Simulation summary

According to r2SCAN+rVV10, the reaction Cl(g) → Cl(surface) on Cl/Ru(10-10) with 4.4 Cl atoms nm⁻² adsorbed on the originally clean surface (surface unit cell of 0.92 nm²) (remark: this method missed its lab check; its electronic state is in doubt; r2SCAN+rVV10's magnetism here may be an artefact) has a mean energy of reaction for building up this coverage from zero of -4.16 eV.
At the r2SCAN+rVV10 level, the reaction 1/2 O2(g) → O(surface) on (010) face of orthorhombic NiSi (Pnma, b shortest), initially bare, with oxygen adsorbed at an areal density of 10.6 atoms nm⁻² (surface unit cell of 1.13 nm²) (remark: not checked against measurements; a rebuilt layer, which a real surface needn't reach; the starting surface has a lower form) shows a mean energy of reaction for building up this coverage from zero of -4.09 eV and a mean reaction energy between 7.1 nm⁻² and this coverage of -4.20 eV.
At the RPBE//r2SCAN+rVV10 level, the reaction HF(g) → F(surface) + 1/2 H2(g) on ZrN (100) surface, bare before adsorption, with 9.5 × 10¹⁴ F atoms/cm² adsorbed (surface unit cell of 0.84 nm²) (remark: not checked against measurements; a rebuilt layer, which a real surface needn't reach; its electronic state is in doubt) shows a mean energy of reaction for building up this coverage from zero of -1.69 eV.
At the rev-vdW-DF2//r2SCAN+rVV10 level, the reaction H2O(g) → O(surface) + H2(g) on O/Nb(110) with 9.8 O atoms nm⁻² adsorbed on the originally clean surface (surface unit cell of 0.92 nm²) (remark: r2SCAN+rVV10 missed its lab check) shows a mean energy of reaction for building up this coverage from zero of -2.31 eV.
At the RPBE//r2SCAN+rVV10 level, the reaction HBr(g) → HBr(surface, split or whole) on rearranged form of bare monoclinic ZrO2(001), after adsorbing 0.9 HBr per nm² (1.07 nm² cell) (remark: not checked against measurements) shows a mean energy of reaction for building up this coverage from zero of -1.84 eV.
At the HSE06//r2SCAN+rVV10 level, the reaction O(surface) + H2S(g) → S(surface) + H2O(g) on bixbyite-structure Y2O3(111) slab, originally clean, partially S-exchanged (6.2 O per nm² replaced) (surface unit cell of 1.94 nm²) (remark: not checked against measurements; a rebuilt layer, which a real surface needn't reach) shows a mean energy of reaction for building up this coverage from zero of 0.02 eV and a mean reaction energy between 4.6 nm⁻² and this coverage of 0.18 eV.
According to RPBE//r2SCAN+rVV10, the reaction O(surface) + H2S(g) → S(surface) + H2O(g) on initially bare α-MoO3(010), after replacing 1.5 O per nm² by S (surface unit cell of 1.29 nm²) (remark: not checked against measurements; the slab may be too thin) has a mean energy of reaction for building up this coverage from zero of 0.05 eV and a mean reaction energy between 0.8 nm⁻² and this coverage of 0.04 eV.
According to RPBE//r2SCAN+rVV10, the reaction 1/2 Br2(g) → Br(surface) on Br/Si(111), coverage 1.3 Br nm⁻², adsorbed on the clean 2×2 adatom/rest-atom reconstruction (surface unit cell of 1.53 nm²) (remark: r2SCAN+rVV10 missed its lab check on metals) has a mean energy of reaction for building up this coverage from zero of -1.90 eV.